Within PBE+D3(BJ), a substitutional As impurity at the S site (site 1 of 7) in ordered TaMoS3.5Te0.5 (Cm) (14.3% As doping) is found to have a lattice parameter along the a axis of 25.78 angstrom, a unit-cell parameter b of 3.155 angstrom, a c-axis lattice parameter of 5.675 angstrom, a ⟨dNN⟩ (dopant site, 3-fold coordination) of 2.671 angstrom and a relative change in volume per atom of -0.021 %.
Within r²SCAN+D3(BJ), a two-dimensional (2D) nanosheet of InTe (indium monotelluride) (R3m) (layer count 1) is found to have an electron effective mass m* of 0.35 mₑ.
O substituting for N in ScN (I4/mmm) (under -1% of biaxial strain in the (001) plane, 1 in 16) was studied in DFT-PBE, where its density of states N(E) averaged over approximately EF ± 0.4 eV equals 0.069 states/eV per atom.
Within PBE+D3, Sr substituting for Cs in CsKH2 (R-3m) (1 in 7) (remark: doubtful: the k-mesh, or the interpolation on it, may be too coarse) is found to have a total spin magnetic moment of the cell of 0.000 Bohr magnetons and a largest single-site spin moment (m_max) of 0.000 Bohr magnetons.